| Formula | Space group | System | Theory | Remark | Result |
|---|---|---|---|---|---|
| a-InGaO (In:Ga = 1:5) | - | Ga atom (bonded to 6 O at 1.95 to 2.15 Å), defect-free, quenched sample 8 | r²SCAN | such values missed their lab check; a learned potential made the glass | quadrupole coupling C_Q of ⁷¹Ga -7.6 MHz; field-gradient asymmetry η 0.03 |
| pristine rutile SnO₂(110) | - | etch step *SnBr2 + HBr(g) → *SnBr2-Br + H (on 1 O) (HBr splitting its H-Br bond; once the site has reacted with 2 HBr), 1.29 nm² cell | r2SCAN+rVV10 | a surface atom is also pulled from its site; other bonds change too; sensitive to the slab's thickness; the product isn't quite the equation's | zero-point correction to the reaction energy (from the separated reactants to the product) 0.14 eV |
| Si/1H-WS₂ (one Si atom, free-standing monolayer, one top-side V_S) | - | - | r2SCAN+rVV10 | barely checked against measurements | binding energy (at its deepest site, against the free atom, positive if bound) 3.75 eV; energy relative to an adatom on the pristine sheet (at its deepest site) -2.42 eV |
| pristine bixbyite-type In₂O₃(111) | - | Mo atom (bonded to 6 F, and to O of the surface) of intact adsorbed MoF6, coverage 0.56 per nm² | r2SCAN ΔSCF on r2SCAN+rVV10 geometries | not checked against measurements; partly dissociated, with a bond stretched by over 18%; at best metastable, as a reacted form is lower; a bond of the surface opens; less sure, as electrons probably drifted into a level that the hole pulls down; less sure for a transition metal in a compound | core-level Mo 3d5/2 binding-energy shift (relative to Mo bonded to 6 F in gaseous MoF6) -4.57 eV; final-state (screening) part of the Mo 3d5/2 shift (relative to Mo bonded to 6 F in gaseous MoF6) -2.35 eV |
| BiSbTe₃ | P2/m | iron substitutional on bismuth, an ordered alloy, with the pure elements as reservoirs | r2SCAN+rVV10 with HSE06 band edges | an unsure finite-size correction; not checked against measurements | formation energy with Fermi level in mid gap 0.97 eV; most stable charge with Fermi level in mid gap -1 e |
| N vacancy near the interface of SiO2 on Si3N4 (model 2) | - | 6.3 Å into the amorphous Si3N4 from interface 2, at a site bonded to 3 Si | HSE | one site in one model; the glass itself may hold the carrier; its rebonding leaves an atom further out short of a bond; this method missed its lab check | transition level above valence band of amorphous Si3N4 (+3/+2) 0.69 eV; transition level below conduction band of amorphous Si3N4 (+3/+2) 3.75 eV; transition level above valence band of amorphous SiO2 (+3/+2) 3.30 eV; transition level below conduction band of amorphous SiO2 (+3/+2) 4.17 eV |
| the reaction Ni(CH2CHCH2)(Cp)* → Ni(Cp)* + CH2CHCH2* on Ni/Si-terminated NiSi(010) (axes b < a < c) | - | - | harmonic transition-state theory on rev-vdW-DF2 | this method missed its lab check on barriers | log10 of the forward rate constant in s⁻¹ (200 °C) 12.4; log10 of the forward rate constant in s⁻¹ (300 °C) 12.5; log10 of the forward rate constant in s⁻¹ (400 °C) 12.5; log10 of the backward rate constant in s⁻¹ (300 °C, per site at unit coverages) -0.3; log10 of the reaction probability per collision from the gas (300 °C) 0.0 |
| the gas-phase oxidative addition Ir(CH2CHCH2)(CO)2 + HI → IrH(CH2CHCH2)I(CO)2 | - | - | ωB97M-V//ωB97X-D3(BJ) | this method missed its lab check on activation energies | activation enthalpy at 298 K (from separated reactants, singlet path) -13.6 kJ/mol |
| C | Fd-3m | B on C's site next to Sn on C's site, in its lowest form at each charge | HSE | the pair may not be bound | lowest principal value of the elastic dipole (positive if it expands the crystal) (charge -1, Fermi level at the valence band top) 52.7 eV; middle principal value of the elastic dipole (positive if it expands the crystal) (charge -1, Fermi level at the valence band top) 52.7 eV; highest principal value of the elastic dipole (positive if it expands the crystal) (charge -1, Fermi level at the valence band top) 53.6 eV |
| zinc blende AlP | F4̄3m | tungsten substitutional on aluminum, charge +1, 2 unpaired electrons | PBEsol (partly with r2SCAN force constants) + T-matrix | not checked against measurements; the defect's scattering is probably a little low; a charged defect's resonance can depend on the cell's size; leaves out scattering by the defect's spin or reorientation | lowest resonant phonon-scattering frequency (sharp or broad, from the scattering phase shifts) 2.2 THz |
| zinc-blende InP | F-43m | N on P's site next to S on P's site, charge +1, atom: In with 1 N at 2.22 Å, 2 P at 2.56 Å and 1 S at 2.70 Å, 2.2 Å from the defect | HSE06 ΔSCF on r2SCAN geometries | such values missed their lab check, which had only other elements; one k-point can split like atoms by about 0.3 eV | core-level In 3d binding-energy shift (relative to the perfect crystal) 0.74 eV |
| bare (101̄0)-oriented β-Si₃N₄ surface | - | C atom (in C6H6N; bonded to H and 2 C; one of 4 alike) of reacted aniline (split into C6H6N (on Si) and H (on N)), coverage 0.76 per nm² | r2SCAN ΔSCF on r2SCAN+rVV10 geometries | not checked against measurements; other products may be lower | initial-state part of the C 1s shift (relative to C bonded to H and 2 C in gaseous aniline, a weighted mean over 5 such atoms) 2.26 eV |